Al(Me-amd)(C₂H₅) adsorbate on Al-terminated NiAl(100), Me-amd: N,N'-dimethylacetamidinate by rev-vdW-DF2 -> maximum C-N bond length within the adsorbate 1.54 Å